Simulation summary

Task: estimate the hybrid DFT (HSE06) result for the Cd5S2Se3(100) surface (C2) (18.9 Å film).
Answer: VBM depth below vacuum 6.3 eV

Task: estimate the HISS+SOC result for the CdSTe2Zn2(100) surface (Imm2) (12.6 Å film).
Answer: VBM depth below vacuum 5.9 eV

Task: estimate the DFT (r2SCAN) result for the Cd2HgS5Zn2(010) surface (Cm) (6.0 Å film).
Answer: VBM depth below vacuum 6.1 eV

Q: What does r2SCAN+D4 give for the (010) surface of LaBiO2Se (P21/m) (4.1 Å film)?
A: The VBM depth below vacuum is 4.8 eV.

Q: What does DFT (PBEsol) give for the AsIn5Sb4(100) surface (I-4) (15.2 Å film)?
A: The VBM depth below vacuum is 4.4 eV.

Q: What does hybrid DFT (HSE06) give for the Cd2MgS5Zn2(010) surface (Cm) (5.9 Å film)?
A: The VBM depth below vacuum is 6.6 eV.

Q: What does DFT-LDA give for an ultrathin sheet of AlGaSe3 (Cmc21) (1 layer)?
A: The VBM depth below vacuum is 6.3 eV.

Task: estimate the HISS result for the (100) surface of RbK2NbO4 (I-42m) (11.8 Å film).
Answer: VBM depth below vacuum 6.6 eV

Q: What does hybrid DFT (HSE06) give for the In2N5Sc2Y(110) surface (I4/mmm) (9.3 Å film)?
A: The VBM depth below vacuum is 4.3 eV.

Task: estimate the sX-LDA result for the Cl6CsLiSn(11-20) surface (P312) (13.0 Å film).
Answer: VBM depth below vacuum 7.3 eV

Q: What does HSE03 give for the MgS3Te2Zn4(11-20) surface (R3m) (8.0 Å film)?
A: The VBM depth below vacuum is 6.0 eV.

Task: estimate the HISS+SOC result for the BeMgTe3Zn(11-20) surface (P3m1) (10.6 Å film).
Answer: VBM depth below vacuum 5.9 eV